Q: What does harmonic transition-state theory on RPBE//rev-vdW-DF2 give for the reaction Rh(acac)(cod)* → Rh(CH3C(O)CHC(CH2)O)(cod)* + H* on Rh(211) precovered with 11.2 B per nm² (1.78 nm² cell, acac: acetylacetonate, cod: 1,5-cyclooctadiene) (remark: the surface itself rearranges; may be too fast, as any rise to the separated fragments isn't counted; the reactant is unbound in this method, so this means little)?
A: The lg(k_fwd/s⁻¹) at 200 °C is 7.2, the lg(k_fwd/s⁻¹) at 300 °C is 8.1 and the lg(k_fwd/s⁻¹) at 400 °C is 8.8.